Formula & System & Method & Remark & Result \\
\hline
P-doped silica glass (PSG, atomic P/Si = 1/8, Si32P4O74 supercell) & reaction Si-O + HCl → Si-Cl + H-O of one molecule with one Si-O bond, in the transition-state structure for one 1.63 Å bond of the attacked SiO4 unit, selected for a low-energy TS, the leaving O bridging 2 Si at an angle of 127° & r2SCAN+rVV10 & the glass is a bond-switching model & distance from the attacked Si to the leaving O 1.77 Å; distance from the attacked Si to the molecule's Cl 2.62 Å; distance from the molecule's Cl to the transferred H 1.71 Å; distance from the leaving O to the transferred H 1.07 Å \\
Si2H6 adsorbed on the (010) surface of NiSi with mixed Ni/Si termination (lattice parameters b < a < c) & - & optB88-vdW//rev-vdW-DF2 & the same calculation in rev-vdW-DF2 missed its lab check on binding energies & harmonic free energy of adsorption at 10 Pa (200 °C) 0.33 eV; harmonic free energy of adsorption at 10 Pa (300 °C) 0.58 eV; harmonic free energy of adsorption at 10 Pa (400 °C) 0.82 eV \\